Calculated properties

Q: What does RPBE//rev-vdW-DF2 give for the CH$_{2}$NC* fragmentation step giving CH$_{2}$* + CN* on a NiSi(111) slab with an Ni/Si mixed termination (remark: not checked against measurements)?
A: The ΔE of reaction with adsorbates at infinite separation is -0.21 eV.

Task: estimate the RPBE//rev-vdW-DF2 result for the reaction CH3OH* → CH2OH* + H* on Ru(0001) precovered with 5.9 C2H5 per nm² (1.02 nm² cell) (remark: the barrier may be too high, as the path starts above the reactants' lowest state; it binds differently on the clean surface).
Answer: change in apparent activation energy relative to the clean surface, both measured from the gas phase 1.09 eV

Task: estimate the r2SCAN result for an O atom (bonded to 3 Ga; 3.76 Å from the defect) at an O vacancy (charge +2; the missing O was bonded to 3 Ga; nearest metals Ga at 1.7 Å, Ga at 2.1 Å, Ga at 2.8 Å, Ga at 3.1 Å and Ga at 3.6 Å) in Ga$_{2}$O$_{3}$ in the amorphous state (remark: such values missed their lab check; a learned potential made the glass; includes a lasting rearrangement of the glass).
Answer: ¹⁷O quadrupole coupling C_Q (eQV_zz/h) 5.13 MHz and electric field gradient asymmetry parameter 0.81

Task: estimate the LC-ωPBE-D3(BJ)/SMD//B3LYP-D4 result for the aqueous cleavage of the Si-O bond of Si(CH=CH2)(CH3)2-OSiH3 (a cluster model of a silylated oxide or low-k film) by water (helped by H3PO4) (associative pathway, 3 additional explicit waters, etchant concentration 1 mol/L) (remark: this method missed its lab check).
Answer: G(reactant complex) − G(separated reactants) at 25 °C 15.9 kJ mol⁻¹, first transition-state Gibbs energy referenced to infinitely separated reactants (silicon–oxygen bond formation and 2 hydrogen transfers, 25 °C) 101.0 kJ mol⁻¹, G(adduct intermediate) − G(separated reactants) at 25 °C 100.2 kJ mol⁻¹ and ΔG(separated reactants → product complex) at 25 °C 33.2 kJ mol⁻¹